reaction Si(OH)3-SiH2PH2 + HF2⁻ in water that cleaves the Si-Si bond (cluster model of P-doped silicon), 1 M etchant, 3 more waters treated explicitly, associative channel / LC-ωPBE-D3(BJ)/SMD//B3LYP-D4 (remark: this method missed its lab check) / overall free-energy barrier ΔG‡ (25 °C, largest climb from the reactants or any earlier minimum) 77.4 kJ/mol / log₁₀(k_TST/s⁻¹) per bond (25 °C, [etchant] = 1 M) -0.8
Ga_Hf near the a-HfO2/a-InGaZn4O7 interface, site in the amorphous HfO2 film, 6.0 Å off interface 2, CN = 6 (O) / HISS (remark: one site in one model; involves a charge at which the stack's own anions bond to each other; the same calculation in HSE06 missed its lab check) / (+1/-1) charge transition level above the VBM of amorphous InGaZn4O7 2.26 eV